## reaction Ir(CH2CHCH2)(CO)3(g) + 7 H2O2(g) → Ir(s) + 3 CO2(g) + 3 CO(g) + 3/2 H2(g) + 8 H2O(g)
ωB97M-V with measured sublimation enthalpies results
remark: this method missed its lab check
ΔH<sub>rxn</sub>(298 K): -21.74 eV

## surface-bound Ni(C<sub>2</sub>H<sub>4</sub>)Cl on aluminum-terminated Ni<sub>2</sub>Al<sub>3</sub>(10-11)
RPBE//rev-vdW-DF2 results
remark: the same calculation in rev-vdW-DF2 missed its lab check; a bond is so stretched that an adsorbate may be little more than its pieces
formation energy w.r.t. Ni(s) + CH<sub>4</sub>(g) + HCl(g) + H<sub>2</sub>(g): -0.33 eV

## MgO(100) surface without adsorbates, one impact of a neutral 50 eV Ar atom, incident along the normal, aimed at a point 0.1 Å from the middle of the widest gap between the top atoms, on a line that passes 1.40 Å from O at the top and 1.45 Å from Mg at the top, slab at 0 K
PBEsol molecular dynamics results
remark: not checked against measurements; one trajectory, not a mean
maximum depth d<sub>max</sub> of Ar below the topmost host atom (negative above it): 3.10 Å
largest energy transferred to a single slab atom: 6.01 eV

## CH<sub>3</sub>CH<sub>2</sub>OH* → CH<sub>3</sub>CHOH* + H* on Ru(0001) precovered with 1.3 dmpd nm⁻², 1.59 nm² cell, dmpd: 2,4-dimethylpentadienyl
optB88-vdW//rev-vdW-DF2 results
remark: not checked against measurements
ΔE of reaction with adsorbates at infinite separation: -0.02 eV

## reactant complex of the gas-phase protolysis CuI + HN(CH3)2 → Cu(N(CH3)2) + HI, singlet
PW6B95-D3(BJ)//ωB97X-D3(BJ) results
remark: not checked against measurements
H(298 K) − ΣH(free reactants, 298 K): -148.7 kJ mol⁻¹

## fivefold site on the (100) surface of ScF<sub>3</sub>, ligand transfer F* + Zn(CH3)2 → CH3* + ZnF(CH3), which hands CH3 to a top Sc atom (originally bonded to 5 F), 1.62 nm² cell
r²SCAN+rVV10 results
remark: the product has a lower form
r(C–Sc) for the newly formed bond, product: 2.17 Å

## ZnO, Ir<sub>Zn</sub> defect, net spin 0 μB at charge +3 and 1 μB at charge +2
DD-r²SCAN results
remark: from an extrapolated curve; such barriers missed their lab check, and real ones can be far lower
classical electron capture barrier at charge +3 from the configuration coordinate diagram: 0.25 eV

## S/β-Si<sub>3</sub>N<sub>4</sub>(0001) (single adatom, clean surface)
DFT-PBEsol results
remark: the same calculation in r2SCAN+rVV10 missed its lab check on barriers; a lower route may have been missed; the adatom is metastable, as it's lower once it enters or rearranges the surface; it may sink or react before it hops; the surface is metastable, as it has a lower form
lowest hopping diffusion barrier: 2.048 eV

## O vacancy near the o-HfO<sub>2</sub>(100)/a-SiO<sub>2</sub> interface, 3.0 Å into the amorphous SiO2 from interface 1, at a site bonded to 2 Si
DFT-HSE06 results
remark: one site in one model; this method missed its lab check
effective U for charge state +1: -0.90 eV

## shorted MIM capacitor with a wurtzite Al<sub>0.67</sub>Sc<sub>0.33</sub>N(0001) dielectric and Pt(111) electrodes, 8 cation planes thick, ordered alloy with zigzag chains of the rarer cation, fcc Pt strained to fit the film, abrupt single-domain model, with 1 N removed and 1 O added for each outermost cation at its top interface, polarized away from the top interface, at the interface that the polarization points toward
r²SCAN+rVV10 results
remark: not checked against measurements
film–electrode spacing, measured from the outermost cations to the first electrode plane: 2.40 Å
intralayer buckling of the electrode's 1st layer: 0.12 Å
Bader charge summed over the near half of the electrode, per interface area: -5.30 e/nm²
mean Bader charge on the outermost nitrogen atoms of the film: -2.18 e
maximum height of the film's N atoms above its outermost cation plane: -0.43 Å

## dissociation of adsorbed N<sub>2</sub>H<sub>4</sub> into 2 adsorbed NH<sub>2</sub> on Rh(111) with 9.9 preadsorbed CO per nm², 1.01 nm² cell
rev-vdW-DF2 results
remark: not checked against measurements
ΔE of reaction with adsorbates at infinite separation: -0.10 eV

## bilayer of GaSe-type GaInS2 (S-In-Ga-S from the bottom) on ZrS2 in AbC BccB stacking, sites lettered from the bottom, anions in capitals, strained to a common lattice
rev-vdW-DF2 results
remark: not checked against measurements
energy of the valence band top measured from the vacuum level above: -6.233 eV
conduction band edge E<sub>c</sub> relative to the vacuum level on the upper side: -5.083 eV